DFT results

monoclinic HfO₂(1̄11), OH-terminated with 2.3 terminal and 2.3 bridging groups per nm², where F substitutes for OH at 4.6 per nm², recoil ejection of Hf from the surface, kick along the outward normal to the Hf atom, which has 5 Hf-O and 2 Hf-F bonds to the surface and lies 1.19 Å below the highest atom, 1.31 nm² cell at 0 K, one trajectory after a recoil of 22.85 eV, the departing fragment being the kicked atoms with any ligands that hung on them, less any that have broken away by r2SCAN molecular dynamics -> upward displacement of the departing fragment at t = 134.2 fs 3.52 Å, upward displacement of the departing fragment at t = 172.46 fs 4.02 Å, upward displacement of the departing fragment at t = 203.73 fs 4.52 Å, upward displacement of the departing fragment at t = 240.24 fs 5.01 Å
non-crystalline Ga-Zn oxide of metal composition Ga:Zn = 1:1, O atom (bonded to 1 Ga and 2 Zn; 3.77 Å from the defect) at interstitial H (charge -1; as H on metal; nearest metals Zn at 1.6 Å, Zn at 2.0 Å, Zn at 3.2 Å, Ga at 3.2 Å and Zn at 3.5 Å) by LAK on r2SCAN geometries (remark: such values missed their lab check; a learned potential made the glass; usually not the lowest form at this charge) -> ¹⁷O QCC (C_Q) 4.08 MHz
H_i in a-In-Sn-Zn-O (In:Sn:Zn = 4:1:1), hydroxyl O bridging two Zn at 1.93 and 2.44 Å and one In at 2.07 Å, 1.68 Å between H and the next-closest O, defect in the -1 state by r²SCAN (remark: a learned potential made the glass; this method's wavenumbers just missed their lab check) -> ω(O-H), harmonic stretch 3293 cm-1, O–H bond distance 0.985 Å, net charge on H by Bader partitioning 0.62 e
Ta (Im3̄m, no. 229), Brᵢ migration by r2SCAN + harmonic transition-state theory (remark: not checked against measurements; most of the impurity would be trapped at vacancies, so a measured diffusivity would be lower) -> log10 of the diffusion coefficient in m²/s at 100 °C -16.3, log10 of the diffusion coefficient in m²/s at 400 °C -12.1, log10 of the diffusion coefficient in m²/s at 800 °C -10.2, diffusion activation energy Q (from the slope of the Arrhenius plot at 400 °C) 0.70 eV, common logarithm of the diffusion frequency factor D₀ in m²/s at 400 °C -6.9